DFT results

PBE0-D3(BJ)//ωB97X-D3(BJ) predicts that the gas-phase ion-pair formation e⁻ + ZnEt2(NHMe2) → ZnEt(NHMe2)⁺ + C2H5⁻ + e⁻ (remark: not checked against measurements) has a thermochemical threshold at 0 K of 7.87 eV.

r2SCAN+rVV10 gives a freestanding (111)-oriented HfO2 thin film 5 cation layers thick, cut from the ferroelectric orthorhombic Pca2_1 phase (P along c, adsorption of 1 NH2⁻ on the P+ surface and 1 H⁺ on the P− surface per 45 Å²) (remark: not checked against measurements) a surface stress component parallel to the 7.11 Å lattice vector (positive = tensile) of 5.56 N/m, a surface stress in the in-plane direction orthogonal to the 7.11 Å edge of the surface cell (positive values tensile) of 2.68 N/m and a magnitude of the shear component of the surface stress along the 7.11 Å axis of 0.03 N/m.

LAK gives MnP-type MoAs (structure optimized with r2SCAN, axes chosen so that c > a > b) a product of bulk resistivity and electron mean free path for current along a, with constant mean free path of 16.1 ×10⁻¹⁶ Ω m², a product of bulk resistivity and electron mean free path for current along b, with constant mean free path of 18.3 ×10⁻¹⁶ Ω m², a ρλ along the c axis at constant λ of 28.9 ×10⁻¹⁶ Ω m² and a resistivity scaling figure of merit ρλ (constant-λ approximation, from orientation-averaged σ) of 19.8 ×10⁻¹⁶ Ω m².

transition-state theory on rev-vdW-DF2//r2SCAN+rVV10 predicts that the reaction MoCp2H2 → MoH(C5H5)2* + H* (MoCp2H2 = bis(cyclopentadienyl)dihydridomolybdenum) on bare W(110) slab (surface cell area 1.13 nm², p = 10 Pa) (remark: this method missed its lab check on sticking probabilities; assumes that the H is carried off; the adsorbed molecule has a nearly broken bond) has a log10 of the net turnover frequency in s⁻¹ at 150 °C, neglecting competing reactions of 4.2, a log10 of the net turnover frequency in s⁻¹ at 250 °C, neglecting competing reactions of 4.2, a log10 of the net turnover frequency in s⁻¹ at 350 °C, neglecting competing reactions of 4.1 and a log10 of the net turnover frequency in s⁻¹ at 450 °C, neglecting competing reactions of 4.1.

r2SCAN+rVV10 gives the band of the Zn-O stretch of OH2 bonded to Zn (mixed with the skeletal bend at Zn bonded to four O; 4 modes per cell) on hydroxylated wurtzite ZnO(10-10), with 3.0 terminal OH, 3.0 bridging OH and 3.0 H2O per nm² (1.3 nm² cell) (remark: such values missed their lab check in r2SCAN+rVV10) an ω_harm (intensity-weighted mean) of 390 1/cm and a harmonic frequency with H replaced by D of 381 1/cm.

r2SCAN+rVV10 predicts that perovskite-structured SrTiO3 with 1 vacancy on the Sr sublattice and 1 on the O sublattice per 4 f.u. (lowest-energy configuration found, zero stress, space group P1, pseudocubic axes with a ≤ b ≤ c) (remark: not checked against measurements; functionals disagree on whether it's polar; the cell is polar, so this may be a frozen ferroelectric's response; omits the quantum motion that keeps real SrTiO3 non-polar; includes local shifts around the defects) has an ionic polarisation (point-charge model, formal valences) of 25.0 μC/cm².

r2SCAN+rVV10 predicts that polar orthorhombic (Pca21) Hf0.5Zr0.5O2 with Sn on 6.25% of the cation sites (stress-free, one quasi-random Hf15Zr15Sn2O64 cell, uniform polarization reversal through the tetragonal structure) (remark: not checked against measurements) has a barrier height for polarization switching of 58.6 meV per formula unit, an energy of the switched state referenced to the as-built state, dopants staying on the same sites of 1.2 meV per formula unit and a ½ΔP on switching, c-axis component of 52.2 μC/cm².

ωB97X-D3(BJ) gives gaseous CS2 (name: carbon disulfide) a distance from the carbon centre to a ligand sulfur atom of 1.546 Å and an angle between two C–S bonds of 180 °.